When a (010)-oriented surface of MgIr<sub>5</sub>PtZnGa<sub>4</sub> [Imm2, No. 44] is calculated with RPBE, the RPBE adsorption energy of H is -0.70 eV, the *OH adsorption energy ΔE from RPBE is -0.14 eV and the E<sub>ads</sub>(H) − E<sub>ads</sub>(OH) (RPBE) is -0.56 eV. We ran r2SCAN+rVV10 on the (10-2) surface of Bi2Sn5O13 [P-1] and found that its specific surface energy is 1.2 J/m^2. When Ca5Ir3O12 [P-62m] is calculated with r2SCAN, the calculated energy band gap is 0.0 eV. When NaIrSi [P4/nmm] is calculated with r2SCAN, the magnetization M is 0.0 μ_B/atom. We ran r2SCAN+rVV10 on SrTh5Sb3 [Pm] and found that its heat of formation is -0.6 eV atom⁻¹. When Cs2HgO2 [I4/mmm] is calculated with r2SCAN+rVV10, the heat of formation is -1.2 eV atom⁻¹. When ordered Na<sub>0.25</sub>Li<sub>1.75</sub>O [R-3m, No. 166] is calculated with r2SCAN, the magnetization M is 0.0 μ_B/atom. When Li<sub>3</sub>IrPd<sub>4</sub>Cd<sub>4</sub>In<sub>4</sub> [P4/mmm, No. 123] is calculated with r2SCAN+rVV10, the D<sub>calc</sub> is 9.53 g/cm^3, the formation energy ΔE<sub>cp</sub> relative to the most competing phases is 12 meV per atom, the E<sub>coh</sub> is 3.33 eV atom⁻¹ and the density of states at the Fermi energy is 0.32 per eV per atom.